Formula & Symmetry & System & Theory & Remark & Result \\
\hline
ordered In$_{0.125}$Al$_{0.875}$N & Cm & P$_{N}$ center, ordered alloy, Wyckoff position 2a, coordinated by 4 Al at an average distance of 1.94 Å & HSE & the host's gap may be too narrow & (+2/+1) level relative to the valence band maximum 0.50 eV; (+2/+1) level's depth below the conduction band minimum 4.05 eV; (+1/0) level relative to the valence band maximum 0.80 eV; (+1/0) level's depth below the conduction band minimum 3.75 eV \\
ZnInGaO4 & R3m & Bi on Ga's site & HSE & spin-orbit coupling matters here, and is left out; the host's gap may be too narrow & (+2/+1) level relative to the valence band maximum 1.21 eV; (+2/+1) level's depth below the conduction band minimum 1.83 eV; (+1/0) level relative to the valence band maximum 1.54 eV; (+1/0) level's depth below the conduction band minimum 1.49 eV \\
rutile GeO$_{2}$ & - & Si$_{Ge}$-V$_{Ge}$ associate, minimum-energy configuration at every charge state & HSE & not checked against measurements & (−2/−3) level relative to the valence band maximum 1.76 eV; ∂(ε(-2/-3) − E$_{VBM}$)/∂P 9 meV/GPa; rate of change with pressure of E$_{C}$ − E$_{T}$ for the (-2/-3) level 44 meV/GPa \\
wurtzite AlN & P6$_{3}$mc & Be$_{Al}$-V$_{Al}$ associate, spin state with total moment 1 μB for defect charge +1 and 0 μB for defect charge 0, metastable form of the defect at charge 0 & HSE & the same atoms are lower as another defect & (+1/0) level relative to the valence band maximum 1.55 eV; (+1/0) level's depth below the conduction band minimum 4.05 eV \\
sulfur atom replacing titanium in a free-standing TiS$_{3}$ monolayer & - & - & r2SCAN+rVV10 & the carrier is lower when delocalised; such values missed their lab check & (+1/0) level relative to the valence band maximum -0.31 eV; (+1/0) level's depth below the conduction band minimum 0.83 eV; (+1/0) transition level referenced to vacuum -5.90 eV; (0/−1) level relative to the valence band maximum 1.27 eV; (0/−1) level's depth below the conduction band minimum -0.75 eV; (0/-1) transition level referenced to vacuum -4.32 eV \\
B_Se defect in a free-standing 2H-MoSe$_{2}$ monolayer & - & - & dielectric-dependent range-separated hybrid r2SCAN & such values missed their lab check & (+1/0) level relative to the valence band maximum 0.18 eV; (+1/0) level's depth below the conduction band minimum 2.26 eV; (+1/0) transition level referenced to vacuum -5.81 eV; (0/−1) level relative to the valence band maximum 1.04 eV; (0/−1) level's depth below the conduction band minimum 1.40 eV; (0/-1) transition level referenced to vacuum -4.95 eV \\
Pb2ZrTiO6 & R3m & As on O's site, on the 9b site with 1 Zr + 1 Ti + 1 Pb neighbours at a mean 2.19 Å & HSE & the host's gap is unsure; not checked against measurements & (+3/−1) level relative to the valence band maximum 2.17 eV; (+3/−1) level's depth below the conduction band minimum 1.76 eV \\
CuAu-I ordered In$_{0.5}$Ga$_{0.5}$As & - & In$_{As}$ center, spin magnetic moments of 1 and 0 μB in charge states +1 and 0, respectively & r²SCAN & this method missed its lab check & (+1/0) level relative to the valence band maximum 0.07 eV; (+1/0) level's depth below the conduction band minimum 0.23 eV \\
monoclinic ZrO$_{2}$ & P2$_{1}$/c & Si$_{Zr}$-O$_{i}$ associate, minimum-energy configuration at every charge state & r²SCAN & not checked against measurements & (+1/0) level relative to the valence band maximum 0.62 eV; ∂(ε(+1/0) − E$_{VBM}$)/∂P 2 meV/GPa; rate of change with pressure of E$_{C}$ − E$_{T}$ for the (+1/0) level -1 meV/GPa \\
amorphous indium gallium zinc oxide (In:Ga:Zn = 4:2:3 in atomic ratio) with interstitial oxygen & - & at a site where it rests at charge 0 as a peroxide ion, with O bonded to Ga at 1.89 Å, Zn at 2.09 Å, and O bonded to Ga at 2.05 Å, Zn at 2.25 Å, In at 2.40 Å & HSE & a learned potential made the glass; not checked against measurements, and a related check on crystals missed; one site in one model & (0/−2) level relative to the valence band maximum 1.66 eV \\
3C-SiC & - & H$_{i}$ center, minimum-energy configuration at every charge state & r²SCAN & not checked against measurements & (+1/−1) level relative to the valence band maximum 1.30 eV; ∂(ε(+1/-1) − E$_{VBM}$)/∂P 1 meV/GPa; rate of change with pressure of E$_{C}$ − E$_{T}$ for the (+1/-1) level -4 meV/GPa \\
corundum (Al$_{2}$O$_{3}$) & - & Cl$_{O}$-V$_{O}$ associate, minimum-energy configuration at every charge state & HSE & the pair may not be bound; its two charges lie on unlike sites or axes; not checked against measurements & (+2/+1) level relative to the valence band maximum 3.55 eV; ∂(ε(+2/+1) − E$_{VBM}$)/∂P -20 meV/GPa; rate of change with pressure of E$_{C}$ − E$_{T}$ for the (+2/+1) level 71 meV/GPa \\